With PET-OMat-S (machine-learned potential), we obtain for orthorhombic VNbTiN3 [Imm2] a lowest zone-center optical phonon frequency (negative if imaginary) of -65.73 cm^-1.
Calculations on FeGe2SeTe2 [P3m1] with MACE-MPA-0 (machine-learned potential) (remark: not the ground state) yield a lowest zone-center optical phonon frequency (negative if imaginary) of 43.21 cm^-1.
Calculations on scheelite hafnium germanate (ε_[110] = +0.75%, uniaxial) with PBE yield a lowest zone-center optical phonon frequency (negative if imaginary) of 132.3 cm^-1.
With PET-OMat-S (machine-learned potential), we obtain for trigonal Zn3Cd2CuO6 [P3m1] a lowest zone-center optical phonon frequency (negative if imaginary) of 34.64 cm^-1.